Simulation summary

| formula | space group | system | theory | remark | result |
|---|---|---|---|---|---|
| orthorhombic strontium indium oxide (SrIn2O4) | Pnma | -0.8% biaxial strain in the (001) plane | r²SCAN+D3(BJ) | - | average high-frequency dielectric constant 4.166; long-wavelength refractive index n∞ averaged over polarisation directions 2.041 |
| tetragonal Sr2Cu2MgO2Se2 | I4/mmm | - | DFT-PBEsol | doubtful | average high-frequency dielectric constant 6.976; long-wavelength refractive index n∞ averaged over polarisation directions 2.641 |
| monoclinic Cd2ZnSeTe2 | Cm | - | DFT-PBEsol | doubtful | average high-frequency dielectric constant 8.808; isotropic average of the lattice thermal conductivity tensor at 300 K 4.964 W/m·K; directionally averaged lattice thermal conductivity at 300 K without isotope scattering 5.040 W/m·K; long-wavelength refractive index n∞ averaged over polarisation directions 2.968 |
| monoclinic ordered Sc0.5Ga0.5N | P2/m | - | DFT-PBEsol | doubtful | average high-frequency dielectric constant 9.379; long-wavelength refractive index n∞ averaged over polarisation directions 3.062 |
| monoclinic Ba2Y2Ag2SeS5 | Cm | on the lattice of Ba2La2Ag2SeS5 | DFT-r2SCAN | - | average high-frequency dielectric constant 5.864; long-wavelength refractive index n∞ averaged over polarisation directions 2.422 |
| LiScPb2O6 | R3 | - | DFT-PBEsol | doubtful | average high-frequency dielectric constant 6.286; long-wavelength refractive index n∞ averaged over polarisation directions 2.507 |
| orthorhombic Al4GaN3O3 | Pmm2 | - | DFT-PBEsol | - | average high-frequency dielectric constant 3.784; long-wavelength refractive index n∞ averaged over polarisation directions 1.945 |
| cubic Ca6ZrSe8 | Fm-3m | - | r²SCAN+D3(BJ)-ATM | - | average high-frequency dielectric constant 5.350; long-wavelength refractive index n∞ averaged over polarisation directions 2.313; extraordinary minus ordinary refractive index 0.000 |
| monoclinic MgZnCd2Te3Se | Cm | - | DFT-r2SCAN | doubtful | average high-frequency dielectric constant 6.683; long-wavelength refractive index n∞ averaged over polarisation directions 2.585 |
| LiZrPdAl | F-43m | - | DFT-PBEsol | doubtful | average high-frequency dielectric constant 21.51; isotropic average of the lattice thermal conductivity tensor at 300 K 12.62 W/m·K; directionally averaged lattice thermal conductivity at 300 K without isotope scattering 13.44 W/m·K; long-wavelength refractive index n∞ averaged over polarisation directions 4.638 |
| monoclinic RbPS2 | Cc | - | DFT-PBEsol | - | average high-frequency dielectric constant 4.370; long-wavelength refractive index n∞ averaged over polarisation directions 2.090 |
| monoclinic Li2GaRhO4 | P2/m | - | r²SCAN+D3(BJ)-ATM | - | average high-frequency dielectric constant 4.641; long-wavelength refractive index n∞ averaged over polarisation directions 2.154 |
| half-Heusler VCoSn | - | - | DFT-PBEsol | doubtful | average high-frequency dielectric constant 31.25; long-wavelength refractive index n∞ averaged over polarisation directions 5.590 |
| orthorhombic ordered ZnTe0.75Se0.25 | Amm2 | - | DFT-PBEsol | doubtful | average high-frequency dielectric constant 8.132; long-wavelength refractive index n∞ averaged over polarisation directions 2.852 |
| rhombohedral Zn2HfSnO6 | R3 | - | DFT-PBEsol | - | average high-frequency dielectric constant 4.823; long-wavelength refractive index n∞ averaged over polarisation directions 2.196; extraordinary minus ordinary refractive index -0.121 |
| cubic MgTiRhIn | F-43m | - | DFT (LDA) | doubtful | average high-frequency dielectric constant 24.59; long-wavelength refractive index n∞ averaged over polarisation directions 4.959 |